Calculated properties

With PET-OMat-S (machine-learned potential), we obtain for the (001) surface of Ti2Ag [I4/mmm] (6.0-Å-thick slab) a γ_surf of 2.51 J m-2.

Calculations on a neutral V_O center (next to 1 Al) in CdAl2SnO6 [P-3m1] (30-atom host supercell, chemical potentials taken from the elemental phases) with rev-vdW-DF2 yield a formation energy of 2.19 eV.